Computed values

formation of 2 O* from O2* on Ir(111) carrying 1.9 EtCp groups/nm², 1.61 nm² cell by r²SCAN+rVV10//rev-vdW-DF2 (remark: the same calculation in rev-vdW-DF2 missed its lab check on clean surfaces' barriers; any barrier to entering the layer is left out) => energy of the transition state relative to the gas-phase reactant -1.45 eV
amorphous InGaZnO4, O atom (bonded to 2 Ga and 2 Zn; 2.75 Å from the defect) at interstitial H (charge -1; as H on metal; nearest metals Zn at 1.7 Å, Zn at 1.8 Å, Ga at 3.0 Å, Ga at 3.0 Å and Zn at 3.2 Å) by r2SCAN meta-GGA (remark: such values missed their lab check; a learned potential made the glass; usually not the lowest form at this charge) => quadrupole coupling C_Q of ¹⁷O 1.85 MHz, field-gradient asymmetry η 0.76
ferroelectric orthorhombic hafnium oxide, interstitial Mg (Mg_{i}) diffusion, path: the lowest for long-range travel along one line, charge +2 by HSE06 hybrid DFT (remark: not checked against measurements) => lowest principal value of the saddle's elastic dipole less the ground state's orientation average (positive if it expands the crystal) -15.3 eV, middle principal value of the saddle's elastic dipole less the ground state's orientation average (positive if it expands the crystal) -3.1 eV, highest principal value of the saddle's elastic dipole less the ground state's orientation average (positive if it expands the crystal) 11.5 eV
clean Si(100)-p(2×2) with buckled dimers, C atom (in C4H10N; bonded to 3 H and C; one of 2 alike) of reacted SiH3(NEt2) (split into SiH3 (on Si) and C4H10N (on Si)), coverage 0.85 per nm² by PBEsol ΔSCF on r²SCAN+rVV10 geometries (remark: not checked against measurements; other products may be lower) => core-level C 1s binding-energy shift (relative to C bonded to 3 H and C in gaseous SiH3(NEt2)) -0.94 eV
beta-Ga2O3 in C2/m, N on O's site, on the O site with 3 Ga neighbours at a mean 1.91 Å, net spin 0 μB at charge +3 and 1 μB at charge +2, in a metastable form at charge +3 by DD-r²SCAN (remark: one charge is never the lowest (negative U); a lower electronic state was found; such values missed their lab check) => vertical emission energy if radiative (electron capture at charge +3) 2.73 eV
amorphous In-Ga-Zn oxide (In:Ga:Zn = 4:2:3), O atom (bonded to 2 In and 2 Zn; 3.40 Å from the defect) at interstitial H (charge -1; as a hydroxyl; nearest metals Ga at 2.3 Å, Zn at 2.5 Å, Zn at 2.5 Å, Zn at 2.5 Å and Ga at 2.6 Å) by HSE06 on r²SCAN geometries (remark: such values missed their lab check; a learned potential made the glass; it may ionize in a larger cell; metals trap two of the electrons, and in HSE06 such forms are almost never as stable as charge +1) => quadrupole coupling C_Q of ¹⁷O -2.13 MHz
amorphous Al2O3 with 7.2 OH per nm², reaction Mo(CO)6 → Mo(CO)5* + CO at a full inhibitor layer of hexanethiol (bound by HexSH + OH* → C6H13S* + H2O; 4.5 per nm²), less one molecule per cell,, 1.11 nm² cell by optB88-vdW//r²SCAN+rVV10 (remark: not checked against measurements; one patch of a glass that a learned potential made; the slab has a lower form) => reaction energy (from the separated reactants to the separated products) 0.94 eV
FE BaTiO3 (tetragonal, P4mm, (001) orientation) between the Ni-terminated faces of two NiAl(001) electrodes shorted together, 16 cation planes thick, ending in TiO2 below and BaO above, CsCl-type NiAl strained to fit the film, abrupt single-domain model, polarized toward the top interface, reached by spontaneous reversal from the opposite polarity, at the interface that the polarization points away from by r²SCAN+rVV10 (remark: not checked against measurements) => areal density of contacts from the film's Ti to the electrode's Al 6.4 per nm², shortest length of contacts from the film's Ti to the electrode's Al 3.35 Å, mean length of contacts from the film's Ti to the electrode's Al 3.35 Å